Computed values

1T-niobium diselenide
functional: r2SCAN+rVV10
optical dielectric constant (real part, 633 nm): 0.33
imaginary part of the dielectric function at 633 nm: 4.9

AuTiZrN (space group Cmcm)
functional: r²SCAN
optical dielectric constant (real part, 633 nm): -1.4
imaginary part of the dielectric function at 633 nm: 19

AlCu2Sr (space group P63/mmc)
functional: r²SCAN
optical dielectric constant (real part, 633 nm): -8.9
imaginary part of the dielectric function at 633 nm: 8.6

GaPtPd3 (space group Pnma)
functional: r²SCAN
optical dielectric constant (real part, 633 nm): -8.9
imaginary part of the dielectric function at 633 nm: 22

In2ZnPt2 (space group P-3m1)
functional: r²SCAN
optical dielectric constant (real part, 633 nm): 3.5
imaginary part of the dielectric function at 633 nm: 9.1

Ni2In-type NiMnGe
functional: r²SCAN
optical dielectric constant (real part, 633 nm): 4.8
imaginary part of the dielectric function at 633 nm: 27

Sn2Ni2Ba2N (space group C2/m)
functional: r²SCAN
optical dielectric constant (real part, 633 nm): 1.2
imaginary part of the dielectric function at 633 nm: 9.4

IrRhRuTa (space group Pmmm)
functional: r²SCAN
optical dielectric constant (real part, 633 nm): 15
imaginary part of the dielectric function at 633 nm: 27

Cu4LaCa (space group Immm)
functional: r²SCAN
optical dielectric constant (real part, 633 nm): -9.2
imaginary part of the dielectric function at 633 nm: 10

PdSc3Ge3 (space group C2/m)
functional: r²SCAN
optical dielectric constant (real part, 633 nm): 6.3
imaginary part of the dielectric function at 633 nm: 17

Ni6MnGe (space group P4/mmm)
functional: r²SCAN
optical dielectric constant (real part, 633 nm): -7.1
imaginary part of the dielectric function at 633 nm: 30

ZnPd4Sc2Ca (space group R-3m)
functional: r²SCAN
optical dielectric constant (real part, 633 nm): -2.1
imaginary part of the dielectric function at 633 nm: 7.3